Computed values

α-cristobalite SiO2(101) with 4.9 single silanols per nm², band of the O-H stretch of hydrogen-bonded OH bonded to Si (one mode per cell) at the reacting site before the step Hf-O-H* + Hf(NMe2)4 → Hf-O-Hf(NMe2)3* + HNMe2 (earlier: HfCl4 binds at O-H and loses Cl as HCl, then H2O replaces the grafted group's Cl with OH, releasing HCl (three times)), 1.6 nm² cell; r2SCAN+rVV10 (remark: not checked against measurements); integrated IR absorption intensity per cell, polarised along the surface normal 250 km/mol